Rb4NaNb5O15 [#6] was studied in r²SCANh, where its heat of formation equals -2.7 eV per atom.
Within rev-vdW-DF2, ThRh2In2 [Cmc21] is found to have a heat of formation of -0.6 eV per atom.
Within HSE, Ca2NbO4 [#55] is found to have a heat of formation of -2.9 eV per atom.
Within r²SCAN+D4, BiO(IO3) [Pca21] is found to have a heat of formation of -0.8 eV per atom.
HfW2O8 [#15] was studied in r²SCAN+rVV10, where its heat of formation equals -2.7 eV per atom.
Within r²SCAN, NbFe3Ni12 [Im-3m] is found to have a heat of formation of -0.1 eV per atom.
Within HSEsol, Zn3TeSe2 [#9] is found to have a heat of formation of -0.8 eV per atom.
Nb4Cu3 [#191] was studied in r²SCAN, where its heat of formation equals 0.0 eV per atom.